Ta2Ti3Mn (R-3m) was studied in HSEsol, where its volume equals 15.5 Å³ per atom.

Within HSE06, Sr2MgIn3 (Cm) is found to have a volume of 30.3 Å³ per atom.

CsSiS$_3$ (P$\bar{1}$, #2) (+0.75% uniaxial strain along [100]) was studied in optB88-vdW, where its volume equals 28.2 Å³ per atom.

Within HSE06, HfZr5Ga3N3 (Cm) is found to have a volume of 15.9 Å³ per atom.

Within r2SCAN, PtRuLa$_2$Si$_6$ (Amm2, #38) is found to have a volume of 18.2 Å³ per atom.

Within PBEsol, Cd$_2$Ba (P6/mmm, #191) is found to have a volume of 30.5 Å³ per atom.

SnCoLa$_2$ (R3m, #160) was studied in LDA, where its volume equals 23.1 Å³ per atom.

Zr4Fe2Pt2Bi3Sb (C2) was studied in PET-OMat-S (machine-learned potential), where its volume equals 21.4 Å³ per atom.

Within r2SCAN, Bi$_2$Ag$_2$RbNa$_3$ (Pm, #6) is found to have a volume of 30.8 Å³ per atom.

Within r2SCAN, CN (Pnnm, #58) (+0.5% biaxial strain in the (010) plane) is found to have a volume of 6.2 Å³ per atom.

Within SOGGA, SnSi$_6$C (Pm, #6) (-0.75% biaxial strain in the (100) plane) is found to have a volume of 17.9 Å³ per atom.

Within SG4, Al4NP3 (P-4m2) is found to have a volume of 17.2 Å³ per atom.